Simulation summary

compound	case	method	remark	result
amorphous In-Ga oxide (In:Ga = 3:1)	O atom (bonded to 2 In and 1 Ga at 1.82 to 2.23 Å), defect-free, quenched sample 8	r2SCAN with semicore states	such values missed their lab check; a learned potential made the glass	nuclear quadrupole coupling constant C_Q of ¹⁷O 5.31 MHz
amorphous In-Ga-Zn oxide (In:Ga:Zn = 2:1:2)	O atom (neighbours Ga at 1.85 Å (which has 4 O), Zn at 2.04 Å (4 O), In at 2.07 Å (5 O); 1.38 Å from the defect) at an O vacancy (charge +2; the missing O was bonded to 2 In and 1 Ga; nearest metals Ga at 2.0 Å, In at 2.4 Å, In at 2.4 Å, Zn at 3.1 Å and Ga at 3.3 Å)	LAK on r2SCAN geometries	such values missed their lab check; a learned potential made the glass	nuclear quadrupole coupling constant C_Q of ¹⁷O 3.90 MHz; η (EFG) 0.47
a-InGaZnO (In:Ga:Zn = 1:4:1)	O atom (bonded to 1 In, 1 Ga and 1 Zn; 3.75 Å from the defect) at an O vacancy (charge 0; the missing O was bonded to 1 In, 1 Ga and 2 Zn; nearest metals Zn at 1.7 Å, In at 1.7 Å, Zn at 1.8 Å, Ga at 2.4 Å and Ga at 3.6 Å)	LAK on r2SCAN geometries	such values missed their lab check; a learned potential made the glass	nuclear quadrupole coupling constant C_Q of ¹⁷O 5.14 MHz
a-InGaZnO (In:Ga:Zn = 3:1:1)	O atom (bonded to 2 In and 1 Zn at 1.91 to 2.12 Å), defect-free quenched configuration #6	r2SCAN with semicore states	such values missed their lab check; a learned potential made the glass	nuclear quadrupole coupling constant C_Q of ¹⁷O 4.27 MHz
amorphous Ga-Zn oxide (Ga:Zn = 2:1)	O atom (bonded to 1 Ga and 3 Zn at 1.84 to 2.18 Å), defect-free, quenched sample 6	r2SCAN with semicore states	such values missed their lab check; a learned potential made the glass	nuclear quadrupole coupling constant C_Q of ¹⁷O -2.44 MHz
indium gallium oxide (amorphous, 2 In per 1 Ga)	O atom (bonded to 2 In and 1 Ga; 3.67 Å from the defect) at an O vacancy (charge +2; the missing O was bonded to 4 In; nearest metals In at 2.2 Å, In at 2.3 Å, In at 2.3 Å, In at 2.5 Å and In at 3.6 Å)	HSE06 on r2SCAN geometries	such values missed their lab check; a learned potential made the glass	nuclear quadrupole coupling constant C_Q of ¹⁷O 3.65 MHz
amorphous In-Ga-Zn oxide (In:Ga:Zn = 3:2:1)	O atom (bonded to 3 In; 2.94 Å from the defect) at an O vacancy (charge +2; the missing O was bonded to 4 In; nearest metals In at 2.4 Å, In at 2.4 Å, In at 2.6 Å, In at 2.7 Å and Ga at 3.3 Å)	LAK on r2SCAN geometries	such values missed their lab check; a learned potential made the glass; includes a lasting rearrangement of the glass	nuclear quadrupole coupling constant C_Q of ¹⁷O 5.00 MHz
indium zinc oxide (amorphous, 2 In per 1 Zn)	O atom (bonded to 3 In and 1 Zn at 1.90 to 2.25 Å), defect-free quenched configuration #6	r2SCAN with semicore states	such values missed their lab check; a learned potential made the glass	nuclear quadrupole coupling constant C_Q of ¹⁷O 1.68 MHz
gallium zinc oxide (amorphous, 1 Ga per 1 Zn)	O atom (bonded to 3 Ga; 2.53 Å from the defect) at interstitial H (charge -1; as H on metal; nearest metals Zn at 1.7 Å, Ga at 1.8 Å, Zn at 3.1 Å, Zn at 3.2 Å and Ga at 3.2 Å)	LAK on r2SCAN geometries	such values missed their lab check; a learned potential made the glass; usually not the lowest form at this charge	nuclear quadrupole coupling constant C_Q of ¹⁷O 5.62 MHz
amorphous In-Ga oxide (In:Ga = 1:1)	O atom (bonded to 2 In and 2 Ga; to 2 In and 1 Ga without the defect; 3.86 Å from the defect) at an O vacancy holding two H (charge +2; as one H on metal and a hydroxyl; the missing O was bonded to 3 Ga; nearest metals Ga at 1.9 Å, Ga at 2.0 Å, Ga at 2.4 Å, In at 3.3 Å and Ga at 3.3 Å)	r2SCAN	such values missed their lab check; a learned potential made the glass	nuclear quadrupole coupling constant C_Q of ¹⁷O 3.28 MHz; η (EFG) 0.42
gallium zinc oxide (amorphous, 5 Ga per 1 Zn)	O atom (bonded to 2 Ga and 1 Zn at 1.78 to 1.97 Å), defect-free quenched configuration #3	LAK on r2SCAN geometries	such values missed their lab check; a learned potential made the glass	nuclear quadrupole coupling constant C_Q of ¹⁷O 5.29 MHz
indium zinc oxide (amorphous, 5 In per 1 Zn)	O atom (bonded to 3 In and 1 Zn at 2.02 to 2.30 Å), defect-free quenched configuration #5	r2SCAN with semicore states	such values missed their lab check; a learned potential made the glass	nuclear quadrupole coupling constant C_Q of ¹⁷O -2.33 MHz
indium gallium oxide (amorphous, 1 In per 2 Ga)	O atom (neighbours Ga at 1.80 Å (which has 4 O), Ga at 1.92 Å (4 O), In at 2.22 Å (6 O); 3.12 Å from the defect) at an O vacancy (charge 0; the missing O was bonded to 3 Ga; nearest metals Ga at 1.5 Å, Ga at 1.6 Å, Ga at 2.6 Å, In at 3.1 Å and Ga at 3.4 Å)	LAK on r2SCAN geometries	such values missed their lab check; a learned potential made the glass	nuclear quadrupole coupling constant C_Q of ¹⁷O -4.19 MHz; η (EFG) 0.71
a-InGaZnO (In:Ga:Zn = 2:3:1)	O atom (bonded to 2 In, 1 Ga and 1 Zn at 1.96 to 2.33 Å), defect-free quenched configuration #6	r2SCAN with semicore states	such values missed their lab check; a learned potential made the glass	nuclear quadrupole coupling constant C_Q of ¹⁷O -2.08 MHz
a-InGaZnO4 (cooling rate 270 K/ps)	O atom (bonded to 2 Ga and 1 Zn; 3.43 Å from the defect) at an O vacancy with one H 2.3 Å away (charge -1; as H on metal; the missing O was bonded to 2 In and 2 Zn; the metals nearest to the vacant site are Zn at 1.6 Å, In at 1.8 Å, Zn at 1.9 Å, In at 2.3 Å and Ga at 3.4 Å)	r2SCAN	such values missed their lab check; a learned potential made the glass; it may ionize in a larger cell; metals trap two of the electrons, and in HSE06 such forms are almost never as stable as charge +1	nuclear quadrupole coupling constant C_Q of ¹⁷O 5.74 MHz; η (EFG) 0.79
indium gallium oxide (amorphous, 1 In per 5 Ga)	O atom (bonded to 1 In and 2 Ga; 3.34 Å from the defect) at interstitial H (charge +1; as a hydroxyl; nearest metals Ga at 2.4 Å, Ga at 2.6 Å, Ga at 2.9 Å, Ga at 2.9 Å and In at 3.1 Å)	HSE06 on r2SCAN geometries	such values missed their lab check; a learned potential made the glass; includes a lasting rearrangement of the glass	nuclear quadrupole coupling constant C_Q of ¹⁷O -3.96 MHz
a-InGaZnO (In:Ga:Zn = 10:1:1)	O atom (bonded to 3 In and 1 Zn; 3.71 Å from the defect) at an O vacancy (charge 0; the missing O was bonded to 2 In and 1 Ga; nearest metals Ga at 1.5 Å, In at 1.6 Å, In at 2.3 Å, In at 3.2 Å and In at 3.5 Å)	r2SCAN	such values missed their lab check; a learned potential made the glass	nuclear quadrupole coupling constant C_Q of ¹⁷O -4.47 MHz; η (EFG) 0.34
a-InGaZnO (In:Ga:Zn = 2:1:3)	O atom (bonded to 3 In and 1 Zn; 2.96 Å from the defect) at an O vacancy (charge 0; the missing O was bonded to 1 Ga and 2 Zn; nearest metals Ga at 1.4 Å, Zn at 1.5 Å, Zn at 2.1 Å, Zn at 3.1 Å and In at 3.5 Å)	LAK on r2SCAN geometries	such values missed their lab check; a learned potential made the glass; the sign means little, as η is near 1	nuclear quadrupole coupling constant C_Q of ¹⁷O 2.87 MHz
a-InGaZnO (In:Ga:Zn = 1:2:1)	O atom (bonded to 3 In and 1 Ga; 3.82 Å from the defect) at an O vacancy with one H 3.9 Å away (charge -1; as H on metal; the missing O was bonded to 2 Ga and 1 Zn; the metals nearest to the vacant site are Ga at 1.3 Å, Ga at 2.1 Å, In at 2.1 Å, Ga at 3.3 Å and Ga at 3.4 Å)	HSE06 on r2SCAN geometries	such values missed their lab check; a learned potential made the glass; metals trap two of the electrons, and in HSE06 such forms are almost never as stable as charge +1	nuclear quadrupole coupling constant C_Q of ¹⁷O 1.69 MHz
amorphous Ga-Zn oxide (Ga:Zn = 1:5)	O atom (bonded to 1 Ga and 2 Zn; to 1 Ga and 3 Zn without the defect; 3.49 Å from the defect) at interstitial H (charge -1; as a hydroxyl; nearest metals Ga at 2.4 Å, Zn at 2.6 Å, Zn at 2.7 Å, Zn at 2.8 Å and Zn at 2.8 Å)	r2SCAN	such values missed their lab check; a learned potential made the glass; metals trap two of the electrons, and in HSE06 such forms are almost never as stable as charge +1; includes a lasting rearrangement of the glass	nuclear quadrupole coupling constant C_Q of ¹⁷O 4.68 MHz; η (EFG) 0.78
Ga2O3 (amorphous)	O atom (bonded to 3 Ga; 3.26 Å from the defect) at interstitial H (charge -1; as H on metal; nearest metals Ga at 1.6 Å, Ga at 2.3 Å, Ga at 3.0 Å, Ga at 3.1 Å and Ga at 3.2 Å)	r2SCAN	such values missed their lab check; a learned potential made the glass; usually not the lowest form at this charge	nuclear quadrupole coupling constant C_Q of ¹⁷O 6.15 MHz; η (EFG) 0.10